Crystal; Symmetry; Case; Method; Remark; Electron band mass [mₑ]; measured
tetragonal Sn2Ba3; P4_32_12; -1.5% uniaxial strain along [001]; DFT (LDA); doubtful: the k-points may have missed a band edge, or a crossing of bands; 1.00; -
cubic cesium thallium trichloride; Fm-3m; -3% uniaxial strain along [111]; DFT (LDA); -; 0.20; -
tetragonal Cd5Se2Te3; I-4m2; -; mBJ; -; 0.15; -
Li2TaNbO6; R3; -; DFT-PBEsol; doubtful; 1.23; -
Ba2ZrTiO6; P4/mmm; -; PBE+U; -; 0.63; -
Ta2O5; Pmmn; on the lattice of V2O5; DFT-PBEsol; doubtful; 0.98; -
orthorhombic Al3P2As; Imm2; -; DFT-PBEsol; doubtful; 0.31; -
monoclinic AlGa4InN6; Cm; -1% biaxial strain in the (010) plane; DFT-PBEsol; -; 0.17; -
tetragonal SnTi2Ba3O9; P4/mmm; at 12 GPa; DFT-PBEsol; -; 0.60; -
cubic zirconium silicate (ZrSiO4); F-43m; -; DFT-r2SCAN; -; 0.66; -
rhombohedral Zn2Mg3O5; R-3m; -; DFT-r2SCAN; -; 0.31; -
orthorhombic Zr2HfSiO8; Pmmm; -; rSCAN; -; 0.60; -
rhombohedral Al2Ga3PAs4; R3m; -; TPSS; -; 0.08; -
tetragonal hafnium silicate (HfSiO4); I4_1md; at 15 GPa; DFT (LDA); -; 1.40; -
α-silicon nitride; P31c; -1% biaxial strain in the (0001) plane; DFT-PBEsol; -; 0.70; Si3N4 (amorphous): electron mass = 0.5 m_e (film, approximate value)
Cs2SnGeBr6; P4/m; +1.6% biaxial strain in the (100) plane; DFT-PBEsol; doubtful: the gap is so narrow that the bands may be inverted; 0.08; -
trigonal Al8Te4Se3S; P3m1; -1.2% biaxial strain in the (0001) plane; PBE+D3(BJ); -; 0.56; -
Sc2InBN4; R-3m; -; DFT-r2SCAN; -; 0.61; -
orthorhombic Zn4CdSSe4; Imm2; +1.2% shear strain between [001] and [100]; DFT-PBE; -; 0.10; -
monoclinic Zn2Mg5O7; C2/m; -1.5% biaxial strain in the (100) plane; DFT-PBEsol; -; 0.29; -
LuIn2GaO6; R3; -; vdW-DF2; -; 0.24; -
orthorhombic Ti2ScKO6; Pmm2; -; DFT-r2SCAN; doubtful; 1.46; -
orthorhombic VTa3O10; Amm2; -; WC; -; 1.33; -
tetragonal Na5Cl4I; P4/mmm; -; DFT-PBE; -; 0.38; -
tetragonal ZnCd2MgSe4; I-4; +2.4% biaxial strain in the (001) plane, other dimensions held; WC; -; 0.09; -
monoclinic Ga5AlP6; Cm; -; DFT-PBE; doubtful; 0.35; -
monoclinic SnCe3O8; C2/m; -; DFT-PBEsol; doubtful; 5.42; -
hexagonal Ta3Al3N8; P-6; at 10 GPa; DFT (LDA); -; 0.79; -
orthorhombic TiSnPb2S6; Amm2; -; DFT-r2SCAN; -; 1.10; -
rhombohedral ZrZnI6; R3; +3% shear strain between [11-20] and [1-100]; PBE+D3(BJ); -; 0.65; -
tetragonal cadmium chromate (CdCrO4); I4_1/amd; -; RPBE; -; 4.59; -
tetragonal CaTiO3; I4/mcm; -1% uniaxial strain along [110]; DFT-PBEsol; doubtful; 0.74; -